Calculated properties

| Crystal | Symmetry | Case | Method | Remark | Result | measured |
|---|---|---|---|---|---|---|
| wurtzite MgTe | P63mc | (10-10) surface, 12.0 Å film | PW91 | - | VBM depth below vacuum 5.87 eV | - |
| Al4PSbAs2 | I-4 | neutral vacancy on the arsenic sublattice (site 1 of 2), 32-atom supercell, elemental reference states | AM05 | doubtful: it includes the strain energy of another functional's geometry | defect formation enthalpy ΔH_f 3.71 eV | - |
| L10 MnNi | P4/mmm | - | PBEsol | - | magnetization M 2.20 μB per atom | - |
| β-tin Si | I41/amd | (001) surface, film thickness 4.0 Å | BLYP | doubtful: it includes the strain energy of another functional's geometry | surface energy σ 0.27 J/m² | Si (Fd-3m): surface energy 1.24 J/m² |
| Pb3CdRh2 | Fmm2 | - | MACE-MPA-0 (machine-learned potential) | - | E_f -0.09 eV/atom | - |
| Ta3S5Te | Cm | 2D slab, layer count 1 | PBE+D3(BJ) | - | cleavage energy E_cl 0.49 J/m² | - |
| GaAlP2 | R3m | (11-20) surface, 9.7 Å film | PET-OMAD-S (machine-learned potential) | - | surface energy σ 0.95 J/m² | - |
| rock-salt TiC | Fm-3m | - | rev-vdW-DF2 | - | electronic DOS in a window of about ±0.4 eV centered on the Fermi energy 0.164 states/eV per atom | - |
| Mo2W3 | Fmmm | (010) surface, film thickness 4.5 Å | PBEsol | - | electronic DOS in a window of about ±0.2 eV centered on the Fermi energy 0.919 states/eV per atom | - |
| SiO2 | - | (0001)-cut slab, ~7 Å thick, outermost O replaced by S | HSE06@PBE | - | VBM depth below vacuum 7.98 eV | - |
| Li2NbBiO6 | R-3 | (11-20) surface, 7.8 Å film | PBEsol | - | surface energy σ 1.09 J/m² | - |
| AlGa2In3P6 | P3m1 | neutral gallium-on-indium antisite (site 3 of 3), 36-atom supercell, elemental reference states | PBE+D4 | doubtful: it includes the strain energy of another functional's geometry | defect formation enthalpy ΔH_f -0.38 eV | - |